Calculated properties

Calculations on Cu on Si's site at the 30° Shockley partial in Si in Fd-3m (Burgers vector 1/6⟨112⟩, line along ⟨110⟩, glide plane (111), core structure: glide set, with its core atoms paired along the line, one defect per 15.4 Å of line) with HSE06 on r2SCAN geometries (remark: the same calculation in r2SCAN missed its lab check) yield a binding energy to the dislocation (positive if they attract, Fermi level 0.16 eV above the valence band) of 1.39 eV and a binding energy to the dislocation (positive if they attract, Fermi level 1.11 eV above the valence band) of 1.32 eV.

With dielectric-dependent r2SCAN hybrid on r2SCAN geometries, we obtain for Te_As at the perfect screw dislocation in cubic gallium monoarsenide in #216 (Burgers vector 1/2⟨110⟩, line along ⟨110⟩, core structure: glide set, reconstructed with a double period, one defect per 16.0 Å of line) (remark: the same calculation in r2SCAN missed its lab check in Si) a binding energy to the dislocation (positive if they attract, charge +1) of 0.36 eV.

Calculations on Cl substituting for C at the Si-core basal-plane 90° Shockley partial in hexagonal carborundum in #186 (4H polytype, Burgers vector 1/3⟨1-100⟩, line along ⟨11-20⟩, glide plane (0001), core structure: glide set, with the double-period reconstruction, one defect per 12.3 Å of line) with HSE06 on r2SCAN geometries (remark: the same calculation in r2SCAN missed its lab check in Si) yield a binding energy to the dislocation (positive if they attract, charge +3) of 1.45 eV, a binding energy to the dislocation (positive if they attract, charge +2) of 1.51 eV, a binding energy to the dislocation (positive if they attract, charge +1) of 1.78 eV, a binding energy to the dislocation (positive if they attract, charge 0) of 1.76 eV and a binding energy to the dislocation (positive if they attract, charge -1) of 1.92 eV.

Calculations on Cu on Al's site at the As core of the 30° Shockley partial in AlAs in F-43m (Burgers vector 1/6⟨112⟩, line along ⟨110⟩, glide plane (111), core structure: glide set, with its core atoms paired along the line, one defect per 16.1 Å of line) with HSE06 on r2SCAN geometries (remark: the same calculation in r2SCAN missed its lab check in Si; includes the potential of a charged line, which depends on the cell) yield a binding energy to the dislocation (positive if they attract, charge -1) of 0.94 eV and a binding energy to the dislocation (positive if they attract, charge -2) of 0.77 eV.